Computed values

diamond cubic elemental silicon (Fd-3m), diffusion of Si-site Ga via Si vacancies, path: the lowest for long-range travel, charge 0; DFT-r2SCAN (remark: this method missed its lab check); migration volume ΔV$_m$ = ∂E$_m$/∂P -12.8 Å3; dE_m/dε for in-plane biaxial strain, (001) plane (ε > 0 in tension, min. over orientations) 78 meV/%; biaxial strain sensitivity of the activation energy for migration, (001) plane, tension positive, signed maximum over orientations 115 meV/%; smallest signed change in migration barrier per unit tensile strain over all orientations, uniaxial stress along [110] -34 meV/%; maximum strain derivative of the migration barrier over orientations, uniaxial stress along [110] (tensile strain positive) 117 meV/%
Σ5 (001) twist grain boundary in fcc Al; RPBE (remark: not checked against measurements); work of separation per unit area 1.36 J m-2
WSi2 (I4/mmm), free-standing 2.27 nm thick (110) film, 10 atomic layers, 300 K, current along [1-1-1]; PBEsol + non-self-consistent spin-orbit coupling on rescaled r2SCAN geometries (remark: not checked against measurements); width-normalised ballistic conductance for a chemical potential shift of -0.2 eV 10.5 G₀/nm; width-normalised ballistic conductance for a chemical potential shift of -0.1 eV 8.00 G₀/nm; width-normalised ballistic conductance for a chemical potential shift of +0.1 eV 7.99 G₀/nm; width-normalised ballistic conductance for a chemical potential shift of +0.2 eV 8.06 G₀/nm
a-Si$_3$N$_4$ with 4.3 NH$_2$/nm² and 4.3 NH/nm², reaction [C5H7O2]* + Ru(EtCp)(NC4H4) → EtCp* + [C5H7O2]Ru(NC4H4) (Ru(EtCp)(NC4H4) = (ethylcyclopentadienyl)(pyrrolyl)ruthenium) at a full inhibitor layer of acetylacetone (enol) (bound by Hacac + NH2* → C5H7O2* + NH3; 3.4 per nm²), 1.16 nm² cell, gas at 10 Pa; transition-state theory on optB88-vdW//r2SCAN+rVV10 (remark: not checked against measurements; from a constrained structure, not a true saddle; its edge-sharing tetrahedra may be unusually reactive; one patch of a glass that a learned potential made; the final products' energy is unknown; the slab has a lower form; with estimated vibrations); lg(r$_{net}$ / s⁻¹) per site, competing pathways excluded, T = 150 °C -77.6; lg(r$_{net}$ / s⁻¹) per site, competing pathways excluded, T = 250 °C -63.1; lg(r$_{net}$ / s⁻¹) per site, competing pathways excluded, T = 350 °C -53.3